[rev-vdW-DF2//r2SCAN+rVV10] bare W(110) surface, Hf(NO3)4 adsorbed on a full inhibitor layer of aniline (bound by aniline → C6H6N* + ½ H2; 2.0 per nm²), less one molecule per cell,, 1.48 nm² cell (remark: not checked against measurements; the adsorbed precursor is ionized, so this holds only at about one per cell): molecular adsorption energy (negative if bound) = -0.78 eV
[optB88-vdW//r2SCAN+rVV10] a-Ta2O5 (4.7 OH/nm²), MoF6 adsorbed, 1.27 nm² cell (remark: not checked against measurements; includes a surface proton's move; one patch of a glass that a learned potential made; the slab has a lower form): molecular adsorption energy (negative if bound) = -1.48 eV
[HSE06-D3(BJ)//r2SCAN+rVV10] non-crystalline Si3N4 with 4.3 surface NH2 and 4.3 surface NH per square nanometer, WF6 adsorbed on a full inhibitor layer of acetic acid (bound by AcOH + NH2* → C2H3O2* + NH3; 4.3 per nm²), 1.16 nm² cell (remark: not checked against measurements; one patch of a glass that a learned potential made; the slab has a lower form): molecular adsorption energy (negative if bound) = -0.51 eV
[rev-vdW-DF2//r2SCAN+rVV10] bare Ru(0001), bis(2,4-dimethylpentadienyl)ruthenium adsorbed on a full inhibitor layer of aniline (bound by aniline → C6H6N* + ½ H2; 1.9 per nm²), 1.57 nm² cell (remark: not checked against measurements): molecular adsorption energy (negative if bound) = -0.91 eV
[r2SCAN+rVV10] TiN(111) + 1 ML O (next-layer N sites) + 1/3 ML H (on O), HfI4 adsorbed, 0.93 nm² cell (remark: not checked against measurements): molecular adsorption energy (negative if bound) = -1.43 eV
[ωB97M-V//r2SCAN+rVV10] amorphous Al2O3 with 7.2 OH per nm², (1,3-cyclohexadiene)(p-cymene)ruthenium adsorbed, 1.11 nm² cell (remark: not checked against measurements; includes a surface proton's move; one patch of a glass that a learned potential made; the slab has a lower form): molecular adsorption energy (negative if bound) = -1.41 eV
[r2SCAN+rVV10] Si(100)-(2×1), with one Cl on each dimer atom, GeCl4 adsorbed, 1.18 nm² cell (remark: not checked against measurements): molecular adsorption energy (negative if bound) = -0.30 eV
[optB88-vdW//r2SCAN+rVV10] amorphous SiO2 with 4.1 OH per nm², Mo(CO)6 adsorbed on a full inhibitor layer of trimethoxy(phenyl)silane (bound by SiPh(OMe)3 + H* → SiC8H11O2* + CH4O; 2.1 per nm²), 1.45 nm² cell (remark: not checked against measurements; one patch of a glass that a learned potential made; the slab has a lower form): molecular adsorption energy (negative if bound) = -0.81 eV
[HSE06-D3(BJ)//r2SCAN+rVV10] hydroxylated monoclinic ZrO2(-111) with 4.5 bridging OH nm⁻², H2O adsorbed on a full inhibitor layer of butylphosphonic acid (bound by BuPO3H2 + OH* → PC4H10O3* + H2O; 4.5 per nm²), 1.33 nm² cell (remark: r2SCAN+rVV10 missed its lab check on layers' densities and losses; the reference surface relaxed to a lower form): molecular adsorption energy (negative if bound) = -0.35 eV
[r2SCAN+rVV10] a-HfO2 (6.7 OH/nm²), bis(ethylcyclopentadienyl)ruthenium adsorbed on a full inhibitor layer of butanethiol (bound by BuSH + OH* → C4H9S* + H2O; 3.3 per nm²), 1.19 nm² cell (remark: not checked against measurements; one patch of a glass that a learned potential made): molecular adsorption energy (negative if bound) = -0.81 eV
[optB88-vdW//r2SCAN+rVV10] bare Mo(110), HfCl4 adsorbed on a full inhibitor layer of bis(dimethylamino)dimethylsilane (bound by SiMe2(NMe2)2 → SiC6H17N2* + ½ H2; 2.0 per nm²), less one molecule per cell,, 1.54 nm² cell (remark: not checked against measurements): molecular adsorption energy (negative if bound) = -2.74 eV
[optB88-vdW//r2SCAN+rVV10] bare Cu(111) surface, (cyclopentadienyl)tris(dimethylamido)hafnium adsorbed on a full inhibitor layer of butyl(dimethylamino)dimethylsilane (bound by SiMe2(nBu)(NMe2) → SiC8H20N* + ½ H2; 1.3 per nm²), less one molecule per cell,, 1.48 nm² cell (remark: not checked against measurements): molecular adsorption energy (negative if bound) = -1.41 eV